Calculated properties

With GGA-PBEsol, we obtain for AlGaN2 (R3m, rhombohedral) (R3m configuration, 25% heteroatomic pairs) a configurational energy relative to the ordered R3m structure containing 38% unlike pairs of 0.445 meV/atom.